First-principles data

B2GP-PLYP-D3(BJ)//ωB97X-D3(BJ) gives the gas-phase dissociative ionization e⁻ + GeF2(OH)2 → GeF(OH)2⁺ + F + 2 e⁻ (remark: not checked against measurements) a minimum energy thermochemically required for the reaction at 0 K of 13.79 eV. r2SCAN + transition-state theory with a kT/h prefactor predicts that an O vacancy defect near the interface of an amorphous SiO2 film with a β-Ga2O3(010) substrate (0.8 Å into the β-Ga2O3 from interface 1, total charge +1, reaction: H in the O vacancy → the vacancy + H on a nearby anion) (remark: one path at one site in one model; an end point may not be fully relaxed; the products have a lower arrangement; not checked against measurements) has a common logarithm of the zero-point-corrected back-reaction rate in s⁻¹ at 125 °C of 3.3 and a common logarithm of the zero-point-corrected back-reaction rate in s⁻¹ at 400 °C of 7.5. DFT (PBEsol) predicts that rutile TiO2–HfO2 with (110) superlattice ordering (3 and 1 cation planes in turn, stress-free, space group Pm, the ideal rutile cell's axes a ≤ b, single domain at 0 K and fixed strain) (remark: the same calculation in r2SCAN+rVV10 missed its lab check; the rutile cell can't hold a distortion that may lower it; the cell is polar, so this may be a frozen ferroelectric's response; undoped rutile TiO2 comes out much too soft) has an isotropic average of the static dielectric tensor of 105, an out-of-plane εs of 91.5, a static κ along the a axis of 61.6, a static dielectric constant along b of 61.6 and a static dielectric constant along c of 192. ωB97M-V/SMD//B3LYP-D4 gives NH3-induced splitting of TaO(OH)2-OTaO(OH)2 (Ta2O5 model cluster) at its Ta–O bond under aqueous conditions (3 further explicit waters, etchant at 1 mol/L, a path on which the metal first binds the new group) (remark: this method missed its lab check; the metal has fewer neighbors than in many solids, so may react far more easily than its film; the metal may hold too few waters; ωB97M-V's barriers on metals are below measured ones; forms with a further bridge, which can be much lower, were left out) a gas-phase electronic component of the free-energy barrier at 25 °C of 33.7 kJ mol⁻¹, a continuum solvation component of the Gibbs free energy barrier at 25 °C of 27.6 kJ mol⁻¹, a ZPE part of the Gibbs barrier (25 °C) of 3.4 kJ mol⁻¹, a thermal correction to ΔH‡ at 25 °C (ZPE not included) of -3.2 kJ mol⁻¹ and a ΔG‡ − ΔH‡ at 25 °C (entropic term, −TΔS‡) of 5.9 kJ mol⁻¹. rev-vdW-DF2 predicts that gaseous Ga2Cl4H2 in the saturated vapor over solid Ga2Cl4H2 (molecular crystal, space group C2/c, 2 formula units per primitive cell) (remark: this method missed its lab check on differences between like compounds; melting and decomposition are ignored; a very soft mode may overstate the entropy and pressure; this functional's sublimation energies depend on the pseudopotentials) has a yi at T_sat(1 Torr) of 1. transition-state theory on HSE06-D3(BJ)//r2SCAN+rVV10 gives the reaction O-H* + Ru(EtCp)2 → O-Ru(EtCp)* + EtCpH (Ru(EtCp)2 = bis(ethylcyclopentadienyl)ruthenium) at a full inhibitor layer of methanesulfonic acid (bound by MeSO3H + OH* → CH3SO3* + H2O; 0.7 per nm²) on methylated amorphous SiO2 with 2.8 × 10¹⁴ Si-CH3/cm² and 1.4 × 10¹⁴ OH/cm² (SiOCH model) (1.45 nm² cell, gas at 10 Pa) (remark: not checked against measurements; one patch of a glass that a learned potential made; the slab may have a lower form; with estimated vibrations) an Ea(from adsorbed state, 250 °C) in the Arrhenius rate law of 2.51 eV, a log10(k/s⁻¹) from the adsorbed state at 250 °C of -11.0, a lg(k_rev/s⁻¹), T = 250 °C of 7.8, an activation energy from the local Arrhenius slope for gaseous product desorption at 250 °C of 1.12 eV, a 250 °C desorption rate constant of the gaseous product, as log10(k/s⁻¹) of 8.4 and a log10 of the fraction of impinging molecules that react at 250 °C of -23.0. DFT (PBEsol) predicts that Al0.67Sc0.33N (wurtzite), Zn content 8.33% and Ti content 8.33% of cation sites (stress-free, one quasi-random Al24Sc16Ti4Zn4N48 cell) (remark: the same calculation in r2SCAN+rVV10 missed its lab check; functionals disagree widely) has a square of the thickness-mode electromechanical coupling factor kt of 36.9 %. optB88-vdW//rev-vdW-DF2 gives HCO* → CO* + H* on Mo(110) (remark: not checked against measurements) a ΔEr (each adsorbed species calculated separately) of -0.10 eV.